Simulation summary

NaFe2(HPO4)(PO4) (P-1)
functional: r²SCAN+U
nearest neighbours (H–O): 1.01 Å
nearest neighbours (P–O): 1.53 Å
nearest neighbours (Fe–O): 1.95 Å
nearest neighbours (Na–O): 2.35 Å

Ag4InP10 (R3m)
functional: DFT-r2SCAN
nearest neighbours (P–P): 2.19 Å
nearest neighbours (Ag–P): 2.45 Å
nearest neighbours (In–P): 2.69 Å

CaSnS3 (P2_1/c)
functional: r²SCAN+rVV10
nearest neighbours (Sn–S): 2.35 Å
nearest neighbours (Ca–S): 2.78 Å

MoPd4Au (Pmmm)
functional: DFT-r2SCAN
nearest neighbours (Pd–Pd): 2.65 Å
nearest neighbours (Mo–Pd): 2.66 Å
nearest neighbours (Au–Au): 2.78 Å

Al2TiI2Br6 (C2/m)
functional: r²SCAN+U+rVV10
nearest neighbours (Al–Br): 2.27 Å
nearest neighbours (Al–I): 2.55 Å
nearest neighbours (Ti–Br): 2.73 Å

SnO (Pca2_1)
functional: r²SCAN+rVV10
nearest neighbours (Sn–O): 2.10 Å

Sc2ZnGa2 (P4/mbm)
functional: DFT-r2SCAN
nearest neighbours (Ga–Ga): 2.53 Å
nearest neighbours (Zn–Ga): 2.56 Å
nearest neighbours (Sc–Ga): 2.79 Å

Ba2BiPuO6 (C2/m)
functional: r²SCAN+U
nearest neighbours (Pu–O): 2.15 Å
nearest neighbours (Bi–O): 2.33 Å
nearest neighbours (Ba–O): 2.68 Å